First-principles data

Within r2SCAN, Hf4InC2Se (P-6m2) is found to have a Vzz(In) of -26.4 ×10²¹ V/m², an EFG asymmetry (In) of 0.00, an In quadrupolar coupling magnitude of 492 MHz, a highest-frequency In NQR line of 82.0 MHz, a Vzz(C) of 0.22 ×10²¹ V/m² and an EFG asymmetry (C) of 0.00.

YAu4Zn6 (P-6m2) was studied in r2SCAN, where its average net Bader charge per Y atom equals 1.85 e, its average net Bader charge per Au atom equals -1.06 e and its average net Bader charge per Zn atom equals 0.40 e.

Ra2MnBr6 (P2_1/c) was studied in r2SCAN+U+rVV10, where its electron band mass equals 3.30 m_0.

Within r2SCAN+rVV10, Fr2SeBr4Cl2 (I4/mmm) is found to have a mh* (ab plane) of 0.91 m_0.